formula & space group & theory & highest longitudinal-optic (LO) polar mode frequency [cm⁻¹] \\
\hline
monoclinic CaLaMgTaO$_6$ & Pc & DFT (r2SCAN) & 777 \\
GeKS4Y & P21 & r²SCAN and r²SCAN+rVV10 & 448 \\